Relaxed structures from a DFT study of Cr at the coincidence interface of Mo(110) with Ta-terminated WC-type TaN(0001)

They can include metastable forms and reference structures, such as a clean host or a free molecule. Learned potentials proposed many of the starting structures, and made any amorphous part.

A periodic cell (CrMo89N42Ta56, net moment 1.2 μB), relaxed in r2SCAN with the first 43 atoms held:
188
Lattice="0 7.7175 0 -13.6428 0 0 -0.8689 -1.413 24.5561" pbc="T T T"
Mo -1.758 2.197 0.004
N -2.921 0.584 20.647
N -0.978 2.755 20.648
N -3.889 3.339 20.65
N -1.952 5.534 20.647
N -7.773 -1.166 20.66
N -10.701 -0.664 20.681
N -13.643 -0.034 20.654
N -5.828 1.098 20.654
N -8.746 1.564 20.668
N -11.68 2.104 20.679
N -6.8 3.826 20.656
N -9.723 4.302 20.677
N -12.662 4.89 20.669
N -4.857 6.083 20.653
Ta -3.247 -0.994 22.13
Ta -6.16 -0.54 22.134
Ta -9.056 -0.163 22.14
Ta -11.999 0.39 22.127
Ta -1.297 1.133 22.113
Ta -4.219 1.757 22.135
Ta -7.124 2.152 22.134
Ta -10.029 2.562 22.143
Ta -12.984 3.204 22.12
Ta -2.275 3.939 22.121
Ta -5.192 4.478 22.135
Ta -8.088 4.849 22.136
Ta -11.01 5.319 22.138
Ta -13.963 6.031 22.116
Mo -5.319 0.777 24.472
Mo -13.533 0.854 24.507
Mo -8.064 0.914 24.455
Mo -10.793 0.975 24.521
Mo -3.522 3.332 24.538
Mo -14.448 3.413 24.513
Mo -6.231 3.389 24.458
Mo -11.696 3.512 24.545
Mo -8.98 3.528 24.464
Mo -4.416 5.9 24.501
Mo -12.614 6.034 24.532
Mo -7.147 6.01 24.453
Mo -1.721 5.962 24.546
Mo -9.89 6.125 24.488
Mo -5.385 0.977 2.141
Mo -6.289 3.561 2.136
Mo -7.195 6.144 2.139
Mo -13.561 0.98 2.219
Mo -10.833 1.009 2.187
Mo -8.1 1.006 2.15
Mo -2.658 0.96 2.182
Mo -3.571 3.536 2.169
Mo -0.827 3.541 2.206
Mo -11.746 3.575 2.203
Mo -9.007 3.583 2.162
Mo -12.656 6.137 2.219
Mo -4.48 6.115 2.154
Mo -1.741 6.107 2.191
Mo -9.918 6.156 2.173
Mo -12.649 2.271 4.415
Mo -9.916 2.278 4.408
Mo -7.2 2.274 4.39
Mo -4.481 2.262 4.39
Mo -1.751 2.265 4.41
Mo -13.565 4.842 4.414
Mo -10.824 4.847 4.412
Mo -8.103 4.849 4.395
Mo -5.389 4.838 4.388
Mo -2.662 4.833 4.403
Mo -11.734 7.417 4.413
Mo -9.009 7.424 4.402
Mo -6.295 7.415 4.39
Mo -3.571 7.403 4.395
Mo -0.838 7.414 4.414
Mo -13.56 0.978 6.634
Mo -10.826 0.989 6.649
Mo -5.385 0.971 6.642
Mo -2.664 0.974 6.629
Mo -3.57 3.544 6.632
Mo -0.835 3.55 6.63
Mo -11.735 3.557 6.643
Mo -12.648 6.128 6.638
Mo -4.478 6.115 6.638
Mo -1.75 6.122 6.628
Mo -8.103 0.982 6.653
Mo -6.288 3.544 6.652
Mo -9.01 3.558 6.653
Mo -9.918 6.134 6.652
Mo -7.196 6.122 6.652
Mo -0.848 -0.304 8.834
Mo -1.742 2.238 8.838
Mo -13.572 4.846 8.831
Mo -2.646 4.806 8.847
Mo -11.742 -0.285 8.868
Mo -9.005 -0.295 8.899
Mo -6.284 -0.329 8.891
Mo -3.562 -0.344 8.854
Mo -4.46 2.219 8.875
Mo -12.659 2.285 8.851
Mo -9.911 2.282 8.89
Mo -7.191 2.255 8.9
Mo -8.098 4.84 8.904
Mo -5.379 4.804 8.879
Mo -10.823 4.86 8.878
Cr -2.688 0.898 11.01
Mo -12.652 6.172 11.045
Mo -5.343 0.86 11.103
Mo -13.576 0.98 11.069
Mo -8.086 0.993 11.134
Mo -10.835 1.093 11.087
Mo -3.551 3.424 11.05
Mo -6.254 3.468 11.124
Mo -0.857 3.511 11.089
Mo -11.74 3.647 11.054
Mo -9.008 3.613 11.131
Mo -4.444 6.003 11.075
Mo -7.174 6.087 11.133
Mo -1.757 6.103 11.068
Mo -9.926 6.225 11.117
Ta -1.319 1.118 13.44
Ta -4.221 1.776 13.441
Ta -10.032 2.583 13.448
Ta -11.008 5.321 13.447
Ta -6.168 -0.505 13.456
Ta -9.059 -0.131 13.453
Ta -11.996 0.376 13.454
Ta -7.13 2.188 13.459
Ta -12.989 3.175 13.465
Ta -2.283 3.94 13.477
Ta -5.2 4.508 13.457
Ta -8.095 4.883 13.457
Ta -13.965 6.006 13.469
Ta -3.257 6.728 13.459
N -10.703 -0.658 14.91
N -13.648 -0.041 14.916
N -2.929 0.589 14.937
N -5.831 1.115 14.936
N -8.748 1.58 14.928
N -11.681 2.101 14.906
N -0.982 2.747 14.929
N -3.896 3.348 14.939
N -6.803 3.843 14.939
N -9.724 4.315 14.92
N -12.66 4.88 14.913
N -1.955 5.537 14.944
N -4.863 6.097 14.94
N -7.776 6.569 14.935
Ta -9.087 -0.063 16.35
Ta -12.012 0.484 16.344
Ta -1.295 1.087 16.343
Ta -4.218 1.662 16.349
Ta -10.061 2.683 16.347
Ta -12.986 3.254 16.346
Ta -11.036 5.438 16.345
Ta -13.961 6.03 16.347
Ta -6.165 -0.563 16.352
Ta -7.137 2.176 16.353
Ta -2.27 3.857 16.353
Ta -5.192 4.411 16.353
Ta -8.112 4.914 16.352
Ta -3.244 6.623 16.352
N -10.71 -0.62 17.794
N -13.635 -0.036 17.789
N -2.916 0.553 17.791
N -5.836 1.087 17.795
N -8.76 1.595 17.796
N -11.684 2.142 17.792
N -0.966 2.735 17.79
N -3.89 3.309 17.794
N -6.81 3.829 17.797
N -9.735 4.342 17.796
N -12.659 4.909 17.791
N -1.941 5.507 17.793
N -4.863 6.06 17.795
N -7.785 6.57 17.797
Ta -3.242 -1.098 19.235
Ta -6.162 -0.571 19.239
Ta -9.085 -0.069 19.242
Ta -12.009 0.484 19.239
Ta -1.292 1.087 19.231
Ta -4.216 1.656 19.236
Ta -7.136 2.168 19.24
Ta -10.06 2.679 19.244
Ta -12.984 3.256 19.237
Ta -2.268 3.856 19.234
Ta -5.189 4.405 19.238
Ta -8.111 4.906 19.241
Ta -11.035 5.436 19.242
Ta -13.96 6.032 19.234

A periodic cell (CrMo89N42Ta56), relaxed in r2SCAN with the first 43 atoms held:
188
Lattice="0 7.7175 0 -13.6428 0 0 -0.8689 -1.413 24.5561" pbc="T T T"
Mo -1.758 2.197 0.004
N -2.921 0.584 20.647
N -0.978 2.755 20.648
N -3.889 3.339 20.65
N -1.952 5.534 20.647
N -7.773 -1.166 20.66
N -10.701 -0.664 20.681
N -13.643 -0.034 20.654
N -5.828 1.098 20.654
N -8.746 1.564 20.668
N -11.68 2.104 20.679
N -6.8 3.826 20.656
N -9.723 4.302 20.677
N -12.662 4.89 20.669
N -4.857 6.083 20.653
Ta -3.247 -0.994 22.13
Ta -6.16 -0.54 22.134
Ta -9.056 -0.163 22.14
Ta -11.999 0.39 22.127
Ta -1.297 1.133 22.113
Ta -4.219 1.757 22.135
Ta -7.124 2.152 22.134
Ta -10.029 2.562 22.143
Ta -12.984 3.204 22.12
Ta -2.275 3.939 22.121
Ta -5.192 4.478 22.135
Ta -8.088 4.849 22.136
Ta -11.01 5.319 22.138
Ta -13.963 6.031 22.116
Mo -5.319 0.777 24.472
Mo -13.533 0.854 24.507
Mo -8.064 0.914 24.455
Mo -10.793 0.975 24.521
Mo -3.522 3.332 24.538
Mo -14.448 3.413 24.513
Mo -6.231 3.389 24.458
Mo -11.696 3.512 24.545
Mo -8.98 3.528 24.464
Mo -4.416 5.9 24.501
Mo -12.614 6.034 24.532
Mo -7.147 6.01 24.453
Mo -1.721 5.962 24.546
Mo -9.89 6.125 24.488
Mo -8.103 1.016 2.15
Mo -5.387 0.987 2.14
Mo -6.292 3.57 2.135
Mo -7.197 6.154 2.14
Mo -13.563 0.99 2.22
Mo -10.836 1.02 2.187
Mo -2.66 0.971 2.182
Mo -3.573 3.546 2.17
Mo -11.748 3.585 2.205
Mo -9.009 3.592 2.162
Mo -0.828 3.551 2.206
Mo -12.657 6.148 2.22
Mo -4.482 6.124 2.154
Mo -1.742 6.117 2.192
Mo -9.92 6.166 2.174
Mo -12.653 2.29 4.415
Mo -9.92 2.296 4.409
Mo -7.205 2.292 4.391
Mo -4.486 2.281 4.389
Mo -1.755 2.284 4.411
Mo -13.57 4.862 4.416
Mo -10.827 4.866 4.414
Mo -8.109 4.868 4.396
Mo -5.394 4.858 4.388
Mo -2.666 4.852 4.402
Mo -11.738 7.436 4.415
Mo -9.013 7.442 4.403
Mo -6.3 7.435 4.388
Mo -3.576 7.423 4.394
Mo -0.842 7.433 4.416
Mo -13.565 1.008 6.635
Mo -5.392 0.999 6.642
Mo -2.671 1.006 6.628
Mo -11.742 3.587 6.646
Mo -6.299 3.576 6.649
Mo -3.582 3.578 6.629
Mo -0.842 3.58 6.635
Mo -4.488 6.145 6.634
Mo -12.651 6.155 6.638
Mo -1.759 6.152 6.633
Mo -10.832 1.016 6.652
Mo -8.108 1.008 6.656
Mo -9.015 3.584 6.656
Mo -7.203 6.15 6.653
Mo -9.923 6.16 6.656
Mo -0.848 -0.275 8.823
Mo -1.757 2.289 8.827
Mo -13.583 4.884 8.841
Mo -2.673 4.859 8.847
Mo -11.746 -0.252 8.871
Mo -9.009 -0.263 8.906
Mo -6.29 -0.297 8.891
Mo -3.579 -0.309 8.866
Mo -12.665 2.319 8.856
Mo -9.919 2.317 8.894
Mo -7.196 2.289 8.902
Mo -4.484 2.272 8.862
Mo -10.829 4.892 8.882
Mo -8.103 4.873 8.907
Mo -5.386 4.862 8.889
Mo -2.689 0.954 11.04
Mo -3.597 3.548 11.038
Cr -4.498 6.057 11.028
Mo -12.658 6.227 11.044
Mo -5.353 0.88 11.102
Mo -13.582 1.031 11.063
Mo -8.092 1.017 11.134
Mo -10.845 1.129 11.098
Mo -6.263 3.513 11.122
Mo -9.014 3.641 11.133
Mo -0.862 3.581 11.086
Mo -11.75 3.693 11.064
Mo -7.154 6.109 11.132
Mo -1.803 6.136 11.071
Mo -9.932 6.254 11.122
Ta -6.159 -0.501 13.448
Ta -5.183 4.508 13.441
Ta -10.997 5.312 13.447
Ta -3.263 6.684 13.428
Ta -9.053 -0.129 13.454
Ta -11.983 0.355 13.453
Ta -1.299 1.07 13.472
Ta -4.22 1.76 13.457
Ta -7.126 2.199 13.457
Ta -10.022 2.582 13.451
Ta -12.97 3.148 13.464
Ta -2.261 3.882 13.483
Ta -8.089 4.891 13.456
Ta -13.961 5.964 13.465
N -10.693 -0.666 14.912
N -13.634 -0.071 14.92
N -2.927 0.563 14.929
N -5.827 1.109 14.936
N -8.741 1.578 14.931
N -11.671 2.087 14.908
N -0.97 2.721 14.936
N -3.891 3.335 14.941
N -6.796 3.842 14.935
N -9.716 4.31 14.922
N -12.652 4.86 14.909
N -1.95 5.51 14.935
N -4.859 6.086 14.933
N -7.769 6.568 14.935
Ta -6.159 -0.569 16.349
Ta -12.005 0.471 16.345
Ta -1.29 1.069 16.349
Ta -10.055 2.677 16.348
Ta -12.98 3.24 16.348
Ta -5.186 4.403 16.349
Ta -11.03 5.429 16.345
Ta -13.956 6.013 16.347
Ta -3.239 6.608 16.344
Ta -9.08 -0.068 16.35
Ta -4.213 1.65 16.35
Ta -7.132 2.171 16.352
Ta -2.264 3.843 16.354
Ta -8.106 4.91 16.351
N -10.705 -0.627 17.794
N -13.631 -0.046 17.79
N -2.913 0.542 17.79
N -5.833 1.082 17.795
N -8.755 1.591 17.797
N -11.68 2.134 17.793
N -0.962 2.726 17.792
N -3.887 3.302 17.794
N -6.806 3.825 17.796
N -9.731 4.338 17.796
N -12.655 4.901 17.791
N -1.938 5.497 17.791
N -4.859 6.054 17.792
N -7.78 6.566 17.796
Ta -3.24 -1.103 19.233
Ta -6.16 -0.574 19.238
Ta -9.083 -0.072 19.243
Ta -12.007 0.48 19.239
Ta -1.291 1.082 19.232
Ta -4.214 1.653 19.236
Ta -7.134 2.166 19.239
Ta -10.058 2.676 19.244
Ta -12.982 3.252 19.238
Ta -2.266 3.852 19.234
Ta -5.187 4.402 19.237
Ta -8.108 4.904 19.241
Ta -11.033 5.433 19.243
Ta -13.958 6.027 19.234

A periodic cell (CrMo89N42Ta56), relaxed in r2SCAN with the first 43 atoms held:
188
Lattice="0 7.7175 0 -13.6428 0 0 -0.8689 -1.413 24.5561" pbc="T T T"
Mo -1.758 2.197 0.004
N -2.921 0.584 20.647
N -0.978 2.755 20.648
N -3.889 3.339 20.65
N -1.952 5.534 20.647
N -7.773 -1.166 20.66
N -10.701 -0.664 20.681
N -13.643 -0.034 20.654
N -5.828 1.098 20.654
N -8.746 1.564 20.668
N -11.68 2.104 20.679
N -6.8 3.826 20.656
N -9.723 4.302 20.677
N -12.662 4.89 20.669
N -4.857 6.083 20.653
Ta -3.247 -0.994 22.13
Ta -6.16 -0.54 22.134
Ta -9.056 -0.163 22.14
Ta -11.999 0.39 22.127
Ta -1.297 1.133 22.113
Ta -4.219 1.757 22.135
Ta -7.124 2.152 22.134
Ta -10.029 2.562 22.143
Ta -12.984 3.204 22.12
Ta -2.275 3.939 22.121
Ta -5.192 4.478 22.135
Ta -8.088 4.849 22.136
Ta -11.01 5.319 22.138
Ta -13.963 6.031 22.116
Mo -5.319 0.777 24.472
Mo -13.533 0.854 24.507
Mo -8.064 0.914 24.455
Mo -10.793 0.975 24.521
Mo -3.522 3.332 24.538
Mo -14.448 3.413 24.513
Mo -6.231 3.389 24.458
Mo -11.696 3.512 24.545
Mo -8.98 3.528 24.464
Mo -4.416 5.9 24.501
Mo -12.614 6.034 24.532
Mo -7.147 6.01 24.453
Mo -1.721 5.962 24.546
Mo -9.89 6.125 24.488
Mo -8.102 1.009 2.149
Mo -5.387 0.98 2.14
Mo -6.291 3.564 2.135
Mo -7.197 6.147 2.14
Mo -13.561 0.983 2.219
Mo -10.834 1.012 2.186
Mo -2.658 0.963 2.182
Mo -3.572 3.539 2.17
Mo -0.825 3.544 2.206
Mo -11.746 3.578 2.204
Mo -9.008 3.585 2.162
Mo -12.655 6.14 2.219
Mo -4.481 6.118 2.154
Mo -1.74 6.109 2.191
Mo -9.919 6.159 2.173
Mo -12.645 2.275 4.416
Mo -9.917 2.283 4.411
Mo -7.206 2.28 4.391
Mo -4.484 2.267 4.388
Mo -1.751 2.27 4.409
Mo -13.562 4.846 4.417
Mo -5.393 4.844 4.386
Mo -2.662 4.837 4.401
Mo -10.821 4.85 4.414
Mo -8.108 4.854 4.395
Mo -11.733 7.422 4.413
Mo -9.014 7.43 4.404
Mo -6.302 7.423 4.389
Mo -3.574 7.409 4.392
Mo -0.837 7.419 4.413
Mo -13.552 0.987 6.631
Mo -5.396 0.978 6.639
Mo -2.665 0.984 6.623
Mo -6.304 3.552 6.646
Mo -3.577 3.553 6.624
Mo -0.829 3.557 6.63
Mo -12.637 6.136 6.636
Mo -7.209 6.127 6.649
Mo -4.486 6.122 6.629
Mo -1.75 6.13 6.625
Mo -10.817 1.008 6.668
Mo -8.12 0.996 6.662
Mo -11.722 3.558 6.653
Mo -9.022 3.551 6.672
Mo -9.919 6.14 6.653
Mo -3.568 -0.329 8.844
Mo -0.829 -0.3 8.813
Mo -12.63 2.292 8.847
Mo -1.739 2.258 8.819
Mo -2.651 4.821 8.832
Mo -13.561 4.855 8.825
Mo -11.727 -0.264 8.861
Mo -9.02 -0.267 8.892
Mo -6.305 -0.319 8.881
Mo -4.484 2.243 8.852
Cr -9.913 2.287 8.884
Mo -7.231 2.265 8.894
Mo -10.812 4.844 8.872
Mo -8.117 4.833 8.897
Mo -5.395 4.818 8.865
Mo -2.67 0.922 11.025
Mo -3.574 3.462 11.028
Mo -11.726 3.645 11.038
Mo -12.639 6.184 11.038
Mo -5.369 0.878 11.094
Mo -13.559 0.991 11.062
Mo -8.109 1.006 11.119
Mo -10.819 1.106 11.052
Mo -6.275 3.479 11.114
Mo -0.836 3.54 11.078
Mo -9.022 3.607 11.106
Mo -4.469 6.016 11.06
Mo -7.189 6.094 11.124
Mo -1.753 6.099 11.059
Mo -9.928 6.228 11.106
Ta -9.063 -0.131 13.448
Ta -11.99 0.377 13.449
Ta -10.029 2.583 13.443
Ta -11.007 5.321 13.444
Ta -6.171 -0.503 13.455
Ta -1.299 1.104 13.47
Ta -4.227 1.769 13.454
Ta -7.135 2.191 13.455
Ta -12.982 3.174 13.461
Ta -2.279 3.918 13.47
Ta -5.2 4.505 13.453
Ta -8.098 4.884 13.454
Ta -13.964 5.996 13.467
Ta -3.255 6.717 13.461
N -10.7 -0.66 14.907
N -13.639 -0.049 14.922
N -2.926 0.583 14.94
N -5.832 1.113 14.936
N -8.749 1.579 14.927
N -11.678 2.098 14.904
N -0.977 2.744 14.935
N -3.894 3.344 14.94
N -6.803 3.842 14.935
N -9.722 4.314 14.917
N -12.658 4.876 14.911
N -1.954 5.528 14.939
N -4.863 6.092 14.938
N -7.776 6.568 14.932
Ta -9.085 -0.064 16.348
Ta -12.009 0.481 16.343
Ta -10.06 2.682 16.345
Ta -12.983 3.251 16.346
Ta -8.111 4.913 16.35
Ta -11.034 5.436 16.343
Ta -13.959 6.026 16.348
Ta -6.164 -0.565 16.352
Ta -1.292 1.083 16.35
Ta -4.217 1.658 16.352
Ta -7.137 2.175 16.351
Ta -2.268 3.854 16.353
Ta -5.191 4.409 16.352
Ta -3.243 6.618 16.352
N -10.708 -0.622 17.793
N -13.632 -0.039 17.791
N -2.915 0.55 17.793
N -5.836 1.086 17.795
N -8.759 1.594 17.795
N -11.682 2.14 17.792
N -0.964 2.734 17.792
N -3.889 3.308 17.794
N -6.809 3.827 17.796
N -9.734 4.341 17.794
N -12.657 4.907 17.791
N -1.94 5.504 17.793
N -4.863 6.058 17.795
N -7.784 6.568 17.796
Ta -3.242 -1.1 19.236
Ta -6.162 -0.572 19.239
Ta -9.085 -0.07 19.242
Ta -12.008 0.483 19.239
Ta -1.292 1.086 19.233
Ta -4.216 1.656 19.237
Ta -7.136 2.167 19.239
Ta -10.059 2.679 19.243
Ta -12.983 3.255 19.237
Ta -2.267 3.855 19.234
Ta -5.189 4.404 19.238
Ta -8.11 4.906 19.24
Ta -11.034 5.435 19.242
Ta -13.959 6.03 19.235

A periodic cell (CrMo89N42Ta56, net moment 1 μB), relaxed in r2SCAN with the first 43 atoms held:
188
Lattice="0 7.7175 0 -13.6428 0 0 -0.8689 -1.413 24.5561" pbc="T T T"
Mo -1.758 2.197 0.004
N -2.921 0.584 20.647
N -0.978 2.755 20.648
N -3.889 3.339 20.65
N -1.952 5.534 20.647
N -7.773 -1.166 20.66
N -10.701 -0.664 20.681
N -13.643 -0.034 20.654
N -5.828 1.098 20.654
N -8.746 1.564 20.668
N -11.68 2.104 20.679
N -6.8 3.826 20.656
N -9.723 4.302 20.677
N -12.662 4.89 20.669
N -4.857 6.083 20.653
Ta -3.247 -0.994 22.13
Ta -6.16 -0.54 22.134
Ta -9.056 -0.163 22.14
Ta -11.999 0.39 22.127
Ta -1.297 1.133 22.113
Ta -4.219 1.757 22.135
Ta -7.124 2.152 22.134
Ta -10.029 2.562 22.143
Ta -12.984 3.204 22.12
Ta -2.275 3.939 22.121
Ta -5.192 4.478 22.135
Ta -8.088 4.849 22.136
Ta -11.01 5.319 22.138
Ta -13.963 6.031 22.116
Mo -5.319 0.777 24.472
Mo -13.533 0.854 24.507
Mo -8.064 0.914 24.455
Mo -10.793 0.975 24.521
Mo -3.522 3.332 24.538
Mo -14.448 3.413 24.513
Mo -6.231 3.389 24.458
Mo -11.696 3.512 24.545
Mo -8.98 3.528 24.464
Mo -4.416 5.9 24.501
Mo -12.614 6.034 24.532
Mo -7.147 6.01 24.453
Mo -1.721 5.962 24.546
Mo -9.89 6.125 24.488
Mo -8.102 1.013 2.149
Mo -5.386 0.985 2.14
Mo -6.292 3.568 2.135
Mo -7.197 6.151 2.139
Mo -13.562 0.988 2.219
Mo -10.835 1.017 2.186
Mo -2.659 0.967 2.182
Mo -3.572 3.543 2.169
Mo -0.828 3.548 2.205
Mo -11.748 3.583 2.204
Mo -9.009 3.589 2.162
Mo -12.657 6.145 2.219
Mo -4.48 6.122 2.154
Mo -1.741 6.114 2.191
Mo -9.92 6.163 2.173
Mo -12.651 2.285 4.414
Mo -9.919 2.292 4.408
Mo -7.204 2.287 4.389
Mo -4.483 2.274 4.388
Mo -1.752 2.279 4.41
Mo -2.663 4.846 4.401
Mo -13.568 4.857 4.415
Mo -10.826 4.861 4.412
Mo -8.108 4.864 4.395
Mo -5.392 4.853 4.386
Mo -11.736 7.431 4.413
Mo -9.014 7.439 4.402
Mo -6.299 7.429 4.387
Mo -3.573 7.417 4.392
Mo -0.84 7.428 4.414
Mo -13.562 1 6.634
Mo -5.391 0.991 6.638
Mo -2.665 0.997 6.625
Mo -11.741 3.58 6.646
Mo -6.298 3.566 6.645
Mo -3.575 3.568 6.627
Mo -0.834 3.571 6.632
Mo -12.649 6.147 6.637
Mo -7.204 6.143 6.649
Mo -4.481 6.134 6.633
Mo -1.75 6.143 6.631
Mo -10.835 1.011 6.653
Mo -8.11 1.001 6.652
Mo -9.017 3.579 6.654
Mo -9.924 6.153 6.654
Mo -3.564 -0.314 8.847
Mo -0.839 -0.281 8.821
Mo -1.741 2.284 8.83
Mo -2.64 4.83 8.847
Mo -13.577 4.87 8.848
Mo -11.746 -0.257 8.87
Mo -9.014 -0.269 8.901
Mo -6.295 -0.303 8.884
Mo -12.672 2.323 8.866
Mo -9.92 2.309 8.891
Mo -7.201 2.281 8.898
Mo -4.478 2.257 8.857
Mo -5.388 4.836 8.867
Mo -10.832 4.888 8.883
Mo -8.107 4.863 8.904
Mo -2.653 0.954 11.04
Mo -3.57 3.479 11.026
Mo -12.668 6.217 11.05
Mo -5.363 0.889 11.096
Mo -13.579 1.044 11.065
Mo -8.099 1.013 11.135
Mo -10.852 1.125 11.095
Mo -6.266 3.491 11.121
Mo -9.02 3.634 11.132
Cr -0.848 3.562 11.07
Mo -11.752 3.692 11.059
Mo -4.461 6.033 11.06
Mo -7.183 6.107 11.131
Mo -1.753 6.114 11.071
Mo -9.936 6.25 11.122
Ta -10.029 2.581 13.449
Ta -12.986 3.161 13.443
Ta -2.264 3.901 13.448
Ta -11.003 5.314 13.447
Ta -6.164 -0.501 13.457
Ta -9.059 -0.128 13.455
Ta -11.986 0.362 13.453
Ta -1.297 1.076 13.477
Ta -4.22 1.764 13.456
Ta -7.129 2.195 13.458
Ta -5.192 4.504 13.455
Ta -8.094 4.889 13.457
Ta -13.96 5.971 13.472
Ta -3.248 6.702 13.467
N -10.697 -0.664 14.913
N -13.636 -0.063 14.925
N -2.925 0.575 14.943
N -5.829 1.111 14.939
N -8.746 1.579 14.931
N -11.68 2.093 14.901
N -0.975 2.728 14.931
N -3.888 3.339 14.937
N -6.799 3.841 14.937
N -9.72 4.312 14.922
N -12.653 4.863 14.908
N -1.953 5.516 14.935
N -4.859 6.088 14.941
N -7.772 6.568 14.936
Ta -12.008 0.476 16.345
Ta -10.058 2.679 16.347
Ta -12.982 3.244 16.342
Ta -2.265 3.847 16.347
Ta -11.033 5.431 16.345
Ta -13.957 6.017 16.349
Ta -6.161 -0.567 16.353
Ta -9.083 -0.066 16.351
Ta -1.29 1.076 16.351
Ta -4.215 1.655 16.352
Ta -7.135 2.173 16.353
Ta -5.187 4.405 16.352
Ta -8.108 4.911 16.352
Ta -3.241 6.612 16.354
N -10.707 -0.625 17.794
N -13.631 -0.043 17.791
N -2.914 0.546 17.794
N -5.834 1.084 17.796
N -8.758 1.592 17.797
N -11.682 2.137 17.791
N -0.963 2.73 17.79
N -3.887 3.305 17.793
N -6.808 3.826 17.797
N -9.733 4.339 17.796
N -12.656 4.902 17.79
N -1.938 5.498 17.792
N -4.861 6.056 17.796
N -7.782 6.567 17.797
Ta -3.241 -1.102 19.236
Ta -6.161 -0.573 19.239
Ta -9.084 -0.071 19.243
Ta -12.008 0.482 19.239
Ta -1.291 1.084 19.233
Ta -4.215 1.654 19.237
Ta -7.135 2.166 19.24
Ta -10.059 2.677 19.244
Ta -12.983 3.253 19.236
Ta -2.266 3.853 19.233
Ta -5.188 4.402 19.238
Ta -8.109 4.905 19.241
Ta -11.034 5.434 19.242
Ta -13.958 6.028 19.235
